DFT results

At the AM05 level, Cs$_2$NaLiGe$_2$F$_{12}$ (C2) (remark: doubtful: it includes the strain energy of another functional's geometry) shows an energy relative to the composition-weighted average of CsLiGeF$_6$ and CsNaGeF$_6$ in their P312 forms of 3.013 meV atom⁻¹.